Calculated properties

crystal & system & functional & remark & solution energy (taking up rutile TiO2 and giving off monoclinic HfO2) [eV per Ti] & change on doping in the vacuum-level step (face near the dopants minus far face) [eV] \\
\hline
freestanding Hf$_{0.5}$Zr$_{0.5}$O$_2$ membrane with (010) faces and 6 cation layers, derived from the polar oIII polymorph (Pca2_1) & polar axis c, Hf and Zr in alternate planes, 2×1 cell, bare, doped with 1 Ti for Hf per 53 Å² cell, dopants in the second cation layer & r²SCAN on r²SCAN+rVV10 geometries & not checked against measurements & -0.335 & -0.18 \\